crystal, space group, theory, remark, magnetic moment per atom [Bohr magnetons per atom]
Mg4Hg3Pb, Im-3m, DFT (r2SCAN), -, 0.00
CsBiCdSeS2, "Cmcm, no. 63", r²SCAN+rVV10, -, 0.00
SnNbO3, R3m, DFT (r2SCAN), -, 0.06
Pb4Se3Cl2, P-3m1, r²SCAN+rVV10, -, 0.00
LaAgSb2, "P4/nmm, no. 129", DFT (r2SCAN), -, 0.00
ScNbSn, P63/mmc, DFT (r2SCAN), -, 0.00
Nowotny–Juza LiZnP, -, vdW-DF3-opt2, -, 0.00
Zr3CdC, "Pm-3m, no. 221", DFT (r2SCAN), -, 0.00
SrTe2O6, P3, DFT (r2SCAN), -, 0.00
cubic perovskite CsCaBr3, -, r²SCAN+rVV10, -, 0.00
LiMoF6, "P-1, no. 2", r²SCAN+U, the magnetic order is undecided, 0.12
post-aragonite SrCO3, -, DFT (r2SCAN), -, 0.00
KTlWO4, C2/m, r²SCAN+rVV10, -, 0.00
PbSnS2, "Pmc2_1, no. 26", DFT (r2SCAN), -, 0.00
LiAlO2, "I-42d, no. 122", hybrid DFT (HSE06), -, 0.00
TbHg, Pm-3m, DFT (r2SCAN), 4f moments left out, 0.00
CoNiBe3, "P2/m, no. 10", DFT (r2SCAN), -, 0.00
Heusler LiRhGa2, -, DFT (r2SCAN), -, 0.00
Ga2TeS2, Cc, r²SCAN+rVV10, -, 0.00
SrGaC3, "P6/mmm, no. 191", DFT (r2SCAN), -, 0.00
NaBO2, "Cmc2_1, no. 36", DFT (r2SCAN), -, 0.00
Li2CrO3, "I4/mmm, no. 139", r²SCAN+U, -, 0.00
K2TiTeO6, Fm-3m, DFT (r2SCAN), -, 0.00
CsSnSiH, P3m1, hybrid DFT (HSE06), -, 0.00